Simulation summary

1. step in which adsorbed CH₂CC(O)O and adsorbed O react to give adsorbed CHCC(O)O and adsorbed OH on Ir(100): r2SCAN+rVV10//rev-vdW-DF2 (remark: the same calculation in rev-vdW-DF2 missed its lab check) Ea relative to separately adsorbed reactants 1.07 eV